Calculated properties

LuScVFe3 (P63mc, No. 186)
functional: r2SCAN meta-GGA
formation enthalpy: -0.1 eV per atom

TaC2O6 (P-1, No. 2)
functional: r2SCAN+rVV10
formation enthalpy: -1.9 eV per atom

CuMg9O10 (C2/m, No. 12)
functional: r2SCAN+U
formation enthalpy: -2.8 eV per atom

Ca4Pd3RhF16 (P-1, No. 2)
functional: PBE0
formation enthalpy: -2.7 eV per atom